First-principles data

ordered Ge0.9Sn0.1 (R3m) was studied in GFN1-xTB (tight binding), where its near-Fermi-level density of states (DOS, window half-width ≈ 0.2 eV) equals 0.052 states/eV per atom.